Computed values

CsK2AgBr4 (space group Cmcm); HSE06; calculated E_g 4.3 eV
Cu4Te5O12Cl4 (space group P4/n); HSE06; calculated E_g 3.6 eV
Cd2BiRb3O6 (space group C2/m, #12); HSE06; calculated E_g 2.5 eV
ZrMgSc4 (space group C2/m, #12); r2SCAN; calculated E_g 0.0 eV
HfCaGeO5 (space group C2/c, #15); r2SCAN; calculated E_g 4.5 eV
ThS2Br2 (space group P-1, #2); HSE06; calculated E_g 3.2 eV
Ti2Pd2Cu2InGa (space group P-4m2); r2SCAN; calculated E_g 0.0 eV
CdHgS2 (space group Pmn21, #31); GW (G0W0 from r²SCAN); calculated E_g 1.3 eV
PdThTe2 (space group P3m1); HSE06; calculated E_g 1.3 eV
Pd5YAs (space group P4/mmm, #123); HSE06; calculated E_g 0.0 eV
BaNi2V2O8 (space group R-3); GW (G0W0 from r²SCAN); calculated E_g 3.7 eV
La2Zn2InGa (space group P3m1); r2SCAN; calculated E_g 0.0 eV
C12H12O4 (space group P21, #4); HSE06; calculated E_g 2.8 eV
RbAsF4 (space group P21); HSE06; calculated E_g 6.2 eV
PtPdSi (space group P-62m, #189); r2SCAN; calculated E_g 0.0 eV
Ba2S3 (space group Cm, #8); HSE06; calculated E_g 2.9 eV